| compound | space group | functional | result |
|---|---|---|---|
| Ga2Al2Sb3As | Fmm2 | DFT (PBE) | avg. distance from Sb to its 4 NNs 2.684 Å |
| monoclinic ordered Ga0.25Al0.75As0.5Sb0.25P0.25 | Pm | DFT (PBEsol) | avg. distance from Sb to its 4 NNs 2.586 Å; avg. distance from P to its 4 NNs 2.416 Å |
| monoclinic ordered In0.5Ga0.25Al0.25Sb0.25As0.75 | Cm | DFT (PBEsol) | avg. distance from Sb to its 4 NNs 2.702 Å; avg. distance from As to its 4 NNs 2.566 Å |
| monoclinic ordered In0.5Ga0.25Al0.25Sb0.75As0.25 | Cm | DFT (PBEsol) | avg. distance from Sb to its 4 NNs 2.723 Å; avg. distance from As to its 4 NNs 2.597 Å |